Computed values

Formula; System; Method; Remark; Electron affinity χ [eV]
WS2; 2D slab; r2SCAN meta-GGA; -; 4.03
CuBr; 2D slab; rSCAN; -; 3.46
GaSe; sheet, -3% uniaxial strain in its plane, at right angles to a shortest lattice vector; PBE+SOC; -; 3.82
WMoSe4; sheet; GGA-PBE; -; 3.73
Sn3Se5S; 2D slab; HSE03; doubtful; 5.27
WSTe; 2D slab; RPBE; doubtful; 3.93
Zr2S2SeTe; 2D slab, +1.5% in-plane biaxial strain; GGA-PBE; -; 4.94
GeSb2Se4; 2D slab, -1% in-plane biaxial strain; DFT-LDA; doubtful; 5.67
Cr2F3Cl3; 2D slab; r2SCAN meta-GGA; doubtful; 5.30
GeBi2Te4; 2D slab, +2% in-plane biaxial strain; GGA-PBE; doubtful; 4.58
TiHfS2Se2; 2D slab, +1.6% in-plane biaxial strain; HSE03; -; 5.30
PtS2; 2D slab; r2SCAN meta-GGA; -; 4.63
Ge4Te3S; 2D slab, +2.4% in-plane biaxial strain; PBE+rVV10L; -; 3.58
WSe2; 2D slab, -1.2% in-plane biaxial strain; r2SCAN meta-GGA; -; 5.09
Sb2Te3; sheet, +1.6% uniaxial strain along a shortest lattice vector; DFT-LDA; -; 4.48
PtO2; 2D slab, +1.6% in-plane biaxial strain; DFT-LDA; -; 5.50
W3Se5S; 2D slab, +0.5% in-plane biaxial strain; HSE06@PBE; doubtful; 3.06
MoWS2Te2; 2D slab; r2SCAN meta-GGA; doubtful; 3.29
MoO3; 2D slab, +1.2% in-plane biaxial strain; GGA-PBE; -; 6.69
Bi2MnTe4; 2D slab; vdW-DF2; -; 4.52
ZrNCl; 2D slab, uniaxial strain of +1.5% in the sheet plane, transverse to the shortest primitive vector, no Poisson relaxation; PBE0@PBE; -; 3.95
SnTiS4; 2D slab, cell parameters taken from ZrSnS4; HSE06 hybrid DFT; -; 6.15
SnO; 2D slab, +1.5% in-plane biaxial strain; GGA-PBEsol; -; 2.62
Sb4S3SeTe2; 2D slab; GGA-PBEsol; doubtful; 4.57
BSb; sheet; GGA-PBEsol; -; 4.26
ZnCdF4; 2D slab; HSE06 hybrid DFT; -; 4.34
MoSe2; 2D slab, -2% in-plane biaxial strain; DFT-LDA; -; 3.99
Sb2SSeTe; 2D slab; DFT-LDA; doubtful; 5.00
GeI2; 2D slab; HSE06@PBE; -; 3.31
PtSe2; 2D slab; r2SCAN meta-GGA; -; 4.39
WMoS4; sheet; GGA-PBE; -; 4.12
CdSnSe2; 2D slab, uniaxial strain of +0.75% parallel to the shortest primitive vector; GGA-PBEsol; doubtful; 4.08